Compound & Space group & Case & Theory & Remark & Result \\
\hline
amorphous InGaZnO4 quenched at 270 K/ps & - & In atom (neighbours O at 2.04, 2.09 and 2.30 Å; nearest metal Zn at 3.12 Å; 2.88 Å from the defect) with the most spin in its sphere at an O vacancy holding one H (charge 0; as H on metal; the missing O was bonded to 1 In, 1 Ga and 2 Zn; nearest metals Ga at 1.9 Å, Zn at 2.4 Å, Zn at 2.5 Å, In at 2.9 Å and Ga at 3.4 Å) & LAK on r2SCAN geometries & not checked against measurements; a learned potential made the glass; the isotropic part lacks core polarization; this form is never the stable one in HSE06 & ¹¹⁵In isotropic hyperfine coupling constant 6626 MHz; ¹¹⁵In HFCC (smallest-magnitude principal component) 6513 MHz; second-strongest principal hyperfine coupling to the indium-115 nucleus 6516 MHz; ¹¹⁵In hyperfine coupling tensor principal component (largest in magnitude) 6849 MHz \\
aqueous conversion of [In(NH2OH)(OH)(H2O)4]²⁺ (octahedral, singlet, ligand bound by 1 O on N, protonated at amine N) to [In(NH2OH)(OH)(H2O)5]²⁺ (pentagonal bipyramidal, singlet, ligand bound by 1 amine N, protonated at O on N) & - & balanced by liquid water; ligand, in any protonation state: hydroxylamine & LC-ωPBE-D3(BJ)/SMD//B3LYP-D4 with no outer waters & not checked against measurements & ΔG° at 25 °C 31.8 kJ mol⁻¹ \\
a free-standing (001) film of 6 cation layers cut from polar orthorhombic (Pca21) HfO2 & - & polar axis c, 1×2 cell, with 1 × (OH⁻ added on the positive face and H⁺ added on the negative face) per 52 Å² cell & one-shot HSE06 on r2SCAN+rVV10 orbitals and geometries & this method missed its lab check; sensitive to the arrangement of H; the k-mesh can miss a band edge & IE from the bulk valence band edge (P⁺ face) 8.93 eV; depth of the bulk valence band maximum below the vacuum level of the negative polar face 8.17 eV \\
CaF2 & Fm-3m & Ti_Ca center & r2SCAN with HSE06 band edges & less sure for a partly filled d or f shell; a charge may not be stable; the host's gap may be too narrow; this method missed its lab check & E(2-/0) - E_VBM 9.18 eV; E_CBM - E(2-/0) 0.27 eV \\
α-AlF3(01-12) at its fivefold site & - & ligand transfer F* + SiHCl(CH3)2 → Cl* + SiHF(CH3)2, which hands Cl to a top Al atom (originally bonded to 5 F), 1.92 nm² cell & HSE06-D3(BJ)//r2SCAN+rVV10 & r2SCAN+rVV10 missed its lab check on barriers; the ligand ends on another atom & overall activation barrier including product desorption (maximum energy increase from any state to a subsequent one) 0.99 eV \\
an adlayer of SiH on Si-terminated tetragonal MoSi2(112) & - & 1.24 nm² cell & RPBE//rev-vdW-DF2 & not checked against measurements; may be far too high, as forms that rebuild the surface were set aside & E_f per adsorbate at 4.8 nm⁻² (average, referenced to SiH4(g) and H2(g)) -0.03 eV \\
bare (111)-oriented iridium surface & - & surface Ir atom (bonded to H and 9 Ir; level with the adsorbate-free surface's top heavy atom; one of 4 alike) beside reacted SiH3(NiPr2) (split into C6H14NSi (on Ir) and 3 × H (on Ir)), surface coverage 0.98 nm⁻² & r2SCAN on r2SCAN+rVV10 geometries & other products may be lower & Bader charge on Ir in the ground state -0.04 e; Bader charge of Ir with the core hole (hole charge included) -0.19 e \\
CHC-covered Al/Sc-terminated Al3Sc(111) & - & slab cell with a surface area of 1.16 nm² & RPBE//rev-vdW-DF2 & not checked against measurements; the surface itself rearranges; lies above a mixture of thinner and denser layers in rev-vdW-DF2 & E_f per adsorbate at 5.2 nm⁻² (average, referenced to CH4(g) and H2(g)) 3.86 eV; E_f per adsorbate at 8.6 nm⁻² (average, referenced to CH4(g) and H2(g)) 4.24 eV \\
amorphous SiO2 with a surface OH concentration of 4.1 × 10¹⁴ cm⁻² & - & etch step (*O)2SiF2 + HF(g) → (*O)SiF3 + *OH (HF breaking the Si-O back bond, with a neighbouring group of the surface as the proton's relay; once the site has reacted with 1 HF), starting geometry around one Si atom: Si-F bonds of 1.57 and 1.58 Å, Si-O bonds of 1.59 and 1.61 Å, in a cell of 1.45 nm² & transition-state theory on rev-vdW-DF2//r2SCAN+rVV10 & r2SCAN+rVV10 missed its lab check on barriers; a lower path may exist; one patch of a glass that a learned potential made; one site of one small amorphous model; the surface is metastable, as it has a lower form & log10 of the pseudo-first-order rate constant in s⁻¹ per free site, from the gas at 1 Torr and 25 °C -19.7; log10 of the pseudo-first-order rate constant in s⁻¹ per free site, from the gas at 1 Torr and 250 °C -10.1; log10 of the pseudo-first-order rate constant in s⁻¹ per free site, from the gas at 1 Torr and 600 °C -4.9; lg(k/s⁻¹) at 25 °C, reactant already adsorbed -19.1; lg(k/s⁻¹) at 250 °C, reactant already adsorbed -5.4; lg(k/s⁻¹) at 600 °C, reactant already adsorbed 1.8 \\
Ru (0001), bare & - & reaction CF3C2H4SH → C3H4F3S* + H* (by S-H scission), in-plane cell area 1.01 nm², pressure of the gas 10 Pa & transition-state theory on r2SCAN+rVV10 & this method missed its lab check on sticking probabilities; an upper limit; no saddle was found & log10 of net reaction events per site per second at 150 °C, disregarding competing reactions 4.4; log10 of net reaction events per site per second at 250 °C, disregarding competing reactions 4.3; log10 of net reaction events per site per second at 350 °C, disregarding competing reactions 4.3; log10 of net reaction events per site per second at 450 °C, disregarding competing reactions 4.2 \\
gas-phase dissociation Si(nPr)(OMe) → Si(OMe) + nPr & - & - & ωB97M-V//ωB97X-D3(BJ) & not checked against measurements & BDE(0 K) 3.03 eV \\
OH on an outer site of N in free-standing monolayer MoSi2N4 & - & - & r2SCAN+rVV10+SOC & such values missed their lab check & E(0/+) - E_VBM -0.16 eV; E_CBM - E(0/+) 2.06 eV; absolute (+1/0) transition level (vacuum level = 0) -5.63 eV \\